First-principles data

Zn$_{2}$Pd$_{3}$AgSi$_{4}$ (C2, No. 5)
functional: r2SCAN
average distance from Pd to its 9 nearest neighbors: 2.619 Å
average distance from Ag to its 9 nearest neighbors: 2.685 Å

SnPdNi$_{5}$Sr$_{2}$ (Cm, No. 8)
functional: r2SCAN
average distance from Pd to its 9 nearest neighbors: 2.761 Å
average distance from Ni to its 9 nearest neighbors: 2.735 Å